MnMgF₆ in R3̄, #148; DFT-r2SCAN (remark: the magnetic order is undecided); net magnetic moment 0.38 μB/atom
CuCs₃F₅ in C2/c, #15; DFT-r2SCAN; computed least direct gap 1.58 eV
CsAgTiF7 in Cmcm; r²SCAN+U; largest atomic moment 0.41 μB; magnetisation 0.00 T; lead of parallel spins over the best other order -25 meV per magnetic atom
Ru₆U₅Ge₆ in Im3̄m, #229; DFT-PBE; density 11.95 g/cm³; energy above competing phases 148 meV/atom; cohesive energy 5.85 eV/atom; states at Fermi level 1.61 per eV per atom
Lu₁₀O₂₃Se₄ in P1, #1; DFT-HSE06; computed least direct gap 5.07 eV; density 7.82 g/cm³; energy above competing phases 33 meV/atom
AlLiS₂ in Pna2₁, #33, start: r²SCAN; G₀W₀@r²SCAN; least direct gap by G0W0 from r2SCAN 6.35 eV; excess of the least direct gap over the band gap by G0W0 from r2SCAN 0.05 eV
AuAg₂Ba₃P₃ in Cmcm, #63; DFT-HSE06; computed least direct gap 0.79 eV
MoK₂O₄ in Fd3̄m, #227; DFT-HSE06; computed least direct gap 6.18 eV
Mn₂Cd₃S₅ in I4̄m2, #119; DFT-r2SCAN; density 4.25 g/cm³; energy above competing phases 9 meV/atom; cohesive energy 3.37 eV/atom
BeCuP in P4/nmm, #129; DFT-r2SCAN; volume 12.5 Å³/atom
Pt₃Np₂Si₄ in Cmcm, #63; DFT-r2SCAN; volume 18.1 Å³/atom
TiAl₂BeO₆ in P1̄, #2; DFT-r2SCAN; bulk modulus 216 GPa